Simulation summary

When FeCo8 in I4/mmm (+1% uniaxial strain along [110]) is calculated with PBEsol, the average DOS within approximately ±0.2 eV of the Fermi level is 1.048 states/eV per atom, the spin polarisation in the vicinity of the Fermi level is -69.03 %, the largest atomic spin magnetic moment is 2.580 Bohr magnetons, the ΔE vs. the undeformed cell is 0.672 meV per atom and the uniaxial stress (+ tensile, − compressive) is 1.899 GPa.